crystal & functional & remark & rate per path of descending the step by exchange (25 °C) [s⁻¹] & rate per path of descending the step by exchange (100 °C) [s⁻¹] & rate per path of descending the step by exchange (250 °C) [s⁻¹] & rate per path of descending the step by exchange (400 °C) [s⁻¹] \\
\hline
single Hf adatom at a close-packed step of Ir(100) & transition-state theory on r²SCAN+rVV10 & this method missed its lab check on barriers; the prefactor is assumed, and may be tenfold off & 1.8e-14 & 3.2e-09 & 0.0029 & 6.0 \\